{"compound": "RhNi7As7Se8S(01-1)", "space_group": "P1, No. 1", "system": "slab: large", "method": "RPBE", "RPBE ΔE_ads(*H) [eV]": 0.22, "RPBE ΔE_ads(*S) [eV]": 0.20, "RPBE adsorption energy difference E_ads(H) − E_ads(S) [eV]": 0.02}
{"compound": "Zr4HfMgN6(10-14)", "space_group": "P-3m1, No. 164", "system": "slab: large", "method": "RPBE", "RPBE ΔE_ads(*H) [eV]": -0.28}